LaCu2InO4 (space group P-3m1) by r2SCAN+rVV10 (remark: doubtful) => hole mass (harmonic mean over directions) 3.621 m_e
Zn3InAlSeS5 (space group R3) by hybrid DFT (HSE06) (remark: doubtful: it includes the strain energy of another functional's geometry) => energy of mixing from Zn3InAlSe6 and Zn3InAlS6 in the R3 structure 1.166 meV/atom